## Ta₃B₄ [Immm, orthorhombic]
r2SCAN + Boltzmann transport results
remark: this method missed its lab check
ρph along the a axis at 373 K: 10.5 μΩ·cm
b-axis phonon-limited resistivity at 373 K: 13.8 μΩ·cm
c-axis phonon-limited resistivity at 373 K: 15.2 μΩ·cm
orientationally averaged phonon-limited resistivity at 373 K: 12.8 μΩ·cm